First-principles data

Crystal  System  Method  Hirshfeld charge on Cl [e]  Hirshfeld charge on C [e]  Hirshfeld charge on N [e]
gaseous ClCN  name: cyanogen chloride  ωB97X-D3(BJ)  0.14  0.07  -0.22